We ran PBEsol on CaMgAg₃AuIn₂ in R3̄m, No. 166 and found that its formation energy is -0.30 eV per atom.

When TaPt₄Se₁₀ in C2/m, No. 12 is calculated with r²SCAN+rVV10, the formation energy is -0.49 eV per atom.

When SnSi₂ in P6/mmm, No. 191 is calculated with PBEsol, the formation energy is 0.35 eV per atom.

When Mo₅RuGe₂ in P4̄m2, No. 115 is calculated with PBEsol, the formation energy is -0.12 eV per atom.

We ran RPA@r²SCAN on RuAsP in P2/m, No. 10 and found that its formation energy is -0.50 eV per atom.

We ran PBEsol on YRh2Al2 in I4/mmm and found that its formation energy is -0.83 eV per atom.

We ran MS-PBEl on CaBiF₆ in C2/m, No. 12 (remark: doubtful: it includes the strain energy of another functional's geometry) and found that its formation energy is -2.52 eV per atom.

We ran WC on ordered Co₂Si₀.₅Ge₀.₅ in Pmc2₁, No. 26 (remark: doubtful: it includes the strain energy of another functional's geometry) and found that its formation energy is -0.34 eV per atom.

When Hf₄Ta₄MnFe₇ in P4̄3m, No. 215 is calculated with OFR2, the formation energy is -0.24 eV per atom.

We ran HSE06 on Li₂TlCl₅ in I4mm, No. 107 and found that its formation energy is -1.26 eV per atom.

When Ti3Co4Al in P4/mmm is calculated with MS0, the formation energy is -0.70 eV per atom.

When Pb₆SSeTe₄ in Cm, No. 8 is calculated with MACE-MPA-0 (machine-learned potential), the formation energy is -0.46 eV per atom.

When LaRh₆Ge₄ in P6̄m2, No. 187 is calculated with PBEsol, the formation energy is -0.78 eV per atom.

We ran HSE06 on Rb₂SBr₄ in I4/mmm, No. 139 and found that its formation energy is -1.08 eV per atom.

We ran LDA on Ca₂Au₄GaGe₃ in P4̄m2, No. 115 (remark: doubtful: it includes the strain energy of another functional's geometry) and found that its formation energy is -0.55 eV per atom.

When WFe₅ in P6̄2m, No. 189 is calculated with optB88-vdW (remark: doubtful: it includes the strain energy of another functional's geometry), the formation energy is 0.05 eV per atom.

We ran PBEsol on Mg₃YLu₂Pd₂Au in Amm2, No. 38 and found that its formation energy is -0.65 eV per atom.

When SrHOCl in P6₃mc, No. 186 is calculated with HSE06, the formation energy is -2.24 eV per atom.

When HfIrSi₅ in P4/mmm, No. 123 is calculated with HSE06, the formation energy is -0.04 eV per atom.

When Ni₂AgAl₅ in P2, No. 3 is calculated with PBEsol, the formation energy is -0.23 eV per atom.

We ran MACE-MPA-0 (machine-learned potential) on VTi₅ZrN₇ in R3m, No. 160 and found that its formation energy is -1.64 eV per atom.

When InGe₃O₆H₃ in R3m, No. 160 is calculated with LDA (remark: doubtful: it includes the strain energy of another functional's geometry), the formation energy is -1.17 eV per atom.

When MnFe₂Pd₂Ni₇ in Pmm2, No. 25 is calculated with PBEsol, the formation energy is -0.07 eV per atom.

We ran SOGGA11 on Sr₂PdH₄ in I4/mmm, No. 139 and found that its formation energy is -0.34 eV per atom.